We ran DFT-PBEsol on Cd4Zn4S7Se in P3m1 (remark: doubtful) and found that its average high-frequency dielectric constant is 6.506, its direction-averaged lattice contribution to the thermal conductivity at 300 K is 4.829 W m-1 K-1, its lattice thermal conductivity perpendicular to the c axis at 300 K is 5.497 W m-1 K-1, its lattice thermal conductivity in the c direction at 300 K is 3.494 W m-1 K-1, its κ_l,avg (300 K, no isotope scattering) is 4.982 W m-1 K-1 and its direction-averaged n(0) is 2.551.
We ran DFT-HSE06 on Cd3MgSe6Zn2 in P3m1, no. 156 (+2.4% (11-20) biaxial strain, out-of-plane dimension fixed) and found that its theoretical band-gap energy is 1.61 eV.
We ran DFT-PBEsol on Hf3In in Fmmm, no. 69 (remark: doubtful: the average over energy may be far from the value at the Fermi level itself, and can even change the other way) and found that its near-Fermi-level density of states (DOS, window half-width ≈ 0.4 eV) is 0.825 states/eV per atom.
We ran DD-r²SCANH on Sn3S2Se4 in Cm and found that its theoretical band-gap energy is 1.64 eV.